Computed values

α-cristobalite SiO2(101) with a single-silanol density of 4.9 nm⁻², band of the O-H stretch of weakly hydrogen-bonded OH bonded to Si (one mode per cell) at the reacting site after the step O-H* + Ir(MeCp)(chd) → O-Ir(chd)* + MeCpH (chd = 1,3-cyclohexadiene), simulation cell of 1.6 nm²
functional: PBEsol
remark: such values missed their lab check in r2SCAN+rVV10; the product may have lower forms
harmonic vibrational wavenumber ν̃: 3624 cm-1